Computed values

Within r2SCAN, the (11-23) surface of hexagonal KMnP [P6₃/mmc] is found to have a surface energy of 0.48 J/m2.
Within r2SCAN, triclinic Ag₂TiWO₆ [P-1] (no spin) is found to have a volume of 13.7 Å³/atom.
Within r2SCAN, Cu4Si3 [I-4m2] is found to have a density of 5.69 g/cm³, an energy above competing phases of 61 meV/atom, a cohesive energy of 4.22 eV/atom and a states at Fermi level of 0.21 per eV per atom.
Cr6PdGa4 [P4/mmm] was studied in r2SCAN (remark: the magnetic order is undecided), where its net moment equals 0.03 μB/atom.
Within r2SCAN, the (311) surface of orthorhombic CaCO₃ [C222₁] (remark: may be polar) is found to have a surface energy of 1.20 J/m2. In the lab, CaCO3 (R-3c) shows a surface energy of 0.23 J/m² (single crystal, 298 K).
Within r²SCAN+U+rVV10, CoSnNbO6 [P-31m] is found to have a volume of 10.6 Å³/atom.
Within r²SCAN+DMFT at 600 K with a fixed double counting, paramagnetic, Co2PtCu2 [Cmmm] (double counting: fixed, bands: r2scan, kelvin: 600) is found to have a paramagnet's gap by DMFT of 0.0 eV, a paramagnet's largest lasting local moment along one axis by DMFT of 0.81 μB and a largest instantaneous local moment along one axis by DMFT of 1.61 μB.
trigonal ZnCoO₂ [P3m1] was studied in r²SCAN+U, where its density equals 5.46 g/cm³ and its energy above competing phases equals 5 meV/atom.
ZnAl2GeSe6 [Fdd2] was studied in r²SCAN+rVV10, where its energy of formation equals -0.75 eV/atom.
Within r2SCAN, V5Sn2Sb [I4/mcm] is found to have a density of 7.11 g/cm³, a cohesive energy of 4.09 eV/atom and a states at Fermi level of 0.344 per eV per atom.
Within r²SCAN+rVV10, La4BiSbO10 [P21] (no spin) is found to have a calculated least direct gap of 3.65 eV.
Fe2GeO5 [Pmc21] was studied in HSE06, where its energy above competing phases equals 76 meV/atom.